First-principles data

DFT (r2SCAN) run on CaCo2O3 (space group Cmmm) finished: DOS within ~0.2 eV of E_F = 0.421 states/eV per atom, spin polarization around the Fermi energy = -39.13 %, largest local spin magnetic moment μ_spin = 1.640 μB
DFT-PBEsol run on La2YCu3O6 (space group C2/m) (remark: doubtful) finished: conduction-band effective mass = 0.71 m_e
HLE17 run on FeO4 (space group C2/c), at 1.5 GPa finished: optical absorption threshold at 10 per micron = 1.204 eV, reflectance at 589 nm = 15.33 %, index of refraction at 589 nm = 1.442, optical extinction coefficient at a wavelength of 589 nm = 0.921, index of refraction at 193 nm = 0.219, optical extinction coefficient at a wavelength of 193 nm = 1.763
B1WC run on BaRhO6Br (space group P312, #149) finished: theoretical min. direct gap = 2.000 eV
MACE-MPA-0 (machine-learned potential) run on Ca7In3O2 (space group Cmmm, #65), at 1 GPa finished: volume per atom = 23.8 A^3/atom
hybrid DFT (HSE06) run on RbBeSb (space group P63/mmc, #194) finished: volume per atom = 29.8 A^3/atom
GFN1-xTB (tight binding) run on Sn4Si7C (space group P3m1, #156) finished: minimum optical phonon frequency ω_min at the Γ point (imaginary modes negative) = -154.6 cm-1
DFT-PBEsol run on K2SnI6 (space group Fm-3m, #225) (remark: without LO-TO splitting) finished: highest-frequency Γ mode without LO–TO splitting = 162 cm-1
CHGNet 0.3.0 (machine-learned potential) run on Ba2AuZn2Sb3 (space group P63/mmc, #194), at 0.5 GPa finished: volume per atom = 30.6 A^3/atom
PET-MAD-S 1.6+D3(BJ) (machine-learned potential) run on TiSSe (space group I212121, #24), -1% uniaxial strain along [010] finished: ΔE vs. the undeformed cell = 0.150 meV/atom, σ (uniaxial, tension positive) = -0.184 GPa
DFT (r2SCAN) run on LiNbCoAl (space group F-43m), -0.8% uniaxial strain along [110] finished: median optical transition energy E_med = 2.337 eV, ΔE vs. the undeformed cell = 0.577 meV/atom, σ (uniaxial, tension positive) = -2.081 GPa
DFT (LDA) run on Ni3P-type Ta3Ge, on the lattice of Ta3Si finished: DOS within ~0.4 eV of E_F = 0.659 states/eV per atom
LC-ωPBE run on Ba2Ti2SnO8 (space group C2/m, #12) finished: minimum optical phonon frequency ω_min at the Γ point (imaginary modes negative) = -90.81 cm-1
PET-MAD-S 1.6 (machine-learned potential) run on Pt7Pd (space group Fm-3m) finished: B_0 = 209 GPa
DFT (r2SCAN) run on aluminum orthoarsenate (AlAsO4) (space group P1, #1) finished: heat of formation = -2.03 eV atom⁻¹ [measured: AlAsO4 (P3121): formation enthalpy = -1431.1 kJ/mol (298.15 K)]
DFT (LDA) run on C8H4As2 (space group P21/c, #14) finished: theoretical bandgap energy = 1.66 eV
DFT (LDA) run on Al2STe2 (space group C2/m, #12) (remark: doubtful: it includes the strain energy of another functional's geometry) finished: heat of formation = -0.66 eV atom⁻¹
r2SCAN+SOC run on Nb3Ti2Mo2 (space group R-3m, #166) finished: DOS within ~0.2 eV of E_F = 1.083 states/eV per atom
DFT (r2SCAN) run on VCoGe (space group Pnma, #62), +2% biaxial strain in the (100) plane, other dimensions held finished: theoretical bandgap energy = 0.00 eV
evGW@r2SCAN run on magnesium boronitride (Mg3BN3) (space group P4/mmm, #123), -0.75% biaxial strain in the (100) plane finished: theoretical min. direct gap = 2.208 eV
DFT-PBEsol run on PbCdSn2TeSe3 (space group Fmmm, #69) (remark: doubtful) finished: DOS within ~0.4 eV of E_F = 0.148 states/eV per atom
PET-OMat-S (machine-learned potential) run on HfMnRhCo (space group F-43m, #216) (remark: without LO-TO splitting) finished: highest-frequency Γ mode without LO–TO splitting = 201 cm-1
hybrid DFT (HSE06) run on AsSeF (space group P63mc) finished: volume per atom = 21.0 A^3/atom
PET-MAD-S 1.6 (machine-learned potential) run on Ag3PtCu2Al10 (space group Amm2, #38) finished: heat of formation = -0.14 eV atom⁻¹
PET-OMat-S (machine-learned potential) run on TaCoNiTi (space group F-43m, #216) (remark: without LO-TO splitting) finished: highest-frequency Γ mode without LO–TO splitting = 225 cm-1
EAM (force field) run on ordered W1.5Mo1.5Pt (space group P-4m2, #115), +2.4% biaxial strain in the (001) plane finished: ΔE vs. the undeformed cell = 4.132 meV/atom, average in-plane stress (σ_xx + σ_yy)/2 (tensile > 0) = 1.325 GPa
SevenNet-l3i5 (machine-learned potential) run on iron palladium (FePd) (space group R-3m, #166) finished: heat of formation = -0.05 eV atom⁻¹
hybrid DFT (HSE06) run on Sr5N2Se2 (space group C2/m, #12), +3% biaxial strain in the (001) plane, other dimensions held finished: conduction-band effective mass = 0.26 m_e
PET-OMat-S (machine-learned potential) run on K2LiMoO3F3 (space group R3) finished: B_0 = 35 GPa
DFT (r2SCAN) run on Cr3Si-type Nb3Rh finished: B_0 = 215 GPa
SevenNet-l3i5 (machine-learned potential) run on BaBe2ZnB2O6F2 (space group P-3), at 2 GPa finished: volume per atom = 10.3 A^3/atom
GLLB-SC run on BaNa2GeSSe3 (space group Cm, #8), +1% biaxial strain in the (001) plane finished: conduction-band effective mass = 0.55 m_e